Task: estimate the r2SCAN+rVV10//rev-vdW-DF2 result for bond scission in adsorbed SiCl2F2 yielding SiClF2* + Cl* on the Ni/Si termination of NiSi(010) (Miller indices for b < a < c) (remark: the same calculation in rev-vdW-DF2 missed its lab check).
Answer: E_TS − E_IS, with the adsorbed reactant as initial state 0.43 eV and transition-state energy relative to the gas-phase reactant 0.05 eV